First-principles data

r2SCAN+rVV10 predicts that Rb₂MoS₄ in Pnma has a bulk modulus of 19 GPa.
r2SCAN+rVV10 gives MgSiAsP in I2₁2₁2₁ a bulk modulus of 73 GPa.